an adatom of In on free-standing monolayer 2H-MoS2 / HSE (remark: depends on the cell's size; not checked against measurements) / ΔEf (q = 0, solid In reference) 1.24 eV
an O vacancy in amorphous In-Ga-Zn oxide (In:Ga:Zn = 1:1:4), 156-atom sample no. 3 / HSE06 (relaxed in HSE06) (remark: a learned potential made the glass; not checked against measurements; the highest saddle's energy is only estimated) / activation energy for long-range migration out of the deepest trap site, charge +2 1.48 eV